First-principles data

| Crystal | Space group | Case | Method | Remark | ¹⁷O A<sub>iso</sub> [MHz] | Uniaxial hyperfine constant b of the oxygen-17 nucleus (A∥ = a + 2b) [MHz] | ¹⁷O quadrupole coupling constant [MHz] | Atomic spin population (Voronoi partitioning) [electrons] |
|---|---|---|---|---|---|---|---|---|
| monoclinic zirconium dioxide | P2<sub>1</sub>/c | aluminum–silicon defect pair (Al<sub>Zr</sub>–Si<sub>Zr</sub>), charge 0, spin 1/2, about C1 symmetry, nucleus: O with 4 Zr at 2.14 to 2.36 Å, 2.51 Å from the atom with the most spin | PBEsol on HSE06 geometries | a lower, rearranged state exists | -11.3 | -8.05 | -0.89 | 0.050 |
| rock-salt magnesia | - | sulfur atom occupying an oxygen lattice site (S<sub>O</sub>), charge +1, spin 1/2, about D2h symmetry, nucleus: O with 6 Mg at 2.11 to 2.18 Å, 2.92 Å from the atom with the most spin, mean of 2 alike | DD-PBE0 on HSE06 geometries | - | -23.5 | -22.7 | -2.39 | 0.135 |